DFT results

A surface Ni atom (bonded to H and 5 Si, and to Ge of the adsorbate; 0.2 Å above the adsorbate-free surface's top heavy atom) beside intact adsorbed GeH4 on clean NiSi(010) (Pnma setting, b the shortest axis) (θ = 0.89 nm⁻²) was studied in r²SCAN ΔSCF on r²SCAN+rVV10 geometries (remark: its lab check passed, but had no case like this; the thin slab distorts; the surface is metastable, as it has a lower form; partly dissociated, with a bond stretched by over 18%; at best metastable, as a reacted form is lower), where its XPS chemical shift of Ni 2p3/2 from the substrate component equals -0.48 eV, its initial-state Ni 2p3/2 chemical shift referenced to the substrate signal equals -0.26 eV and its final-state component of the Ni 2p3/2 CLS (referenced to the substrate line) equals -0.22 eV.